Calculated properties

crystal	symmetry	case	theory	remark	result
HfTiV2O8	P2	biaxially strained by +0.8% in the (001) plane	MACE-MPA-0 (machine-learned potential)	-	strain energy 1.089 meV atom⁻¹; average in-plane stress (tensile positive) 1.767 GPa
Li2SnBr4Cl2	I4/mmm	-	DFT (PBEsol)	without LO-TO splitting	highest-frequency Γ mode without LO–TO splitting 321 1/cm
InGa2P3	P3m1	-	DFT (PBEsol)	-	electron effective mass m* 0.09 m_e
Cd2SSe	Cm	-	DFT (PBEsol)	-	electron effective mass m* 0.08 m_e
Sr2Cu3O4Br2	I4/mmm	uniaxially strained by +0.5% along [001]	vdW-DF	-	net magnetization 0.0 μB/atom
Zr2CSi	Pmmn	-	DFT (PBE)	-	lattice parameter a 3.311 angstrom; length of lattice vector b 5.162 angstrom; unit-cell parameter c 7.615 angstrom; crystallographic density Dx 5.679 g/cc; average nearest-neighbor distance 2.379 angstrom
Sn3C2Ge	P3m1	at 12 GPa	DFT (PBEsol)	-	lattice parameter a 3.383 angstrom; unit-cell parameter c 20.86 angstrom; crystallographic density Dx 7.274 g/cc; average nearest-neighbor distance 2.241 angstrom; minimum first-shell distance around Sn 2.093 angstrom; longest center-to-vertex distance in the Sn coordination polyhedron 3.383 angstrom
Ga4Te3S	Cmmm	-	HSE06@PBE	doubtful: the step to a band edge, which was taken from another method's bands, may not hold here	calculated smallest direct gap 0.551 eV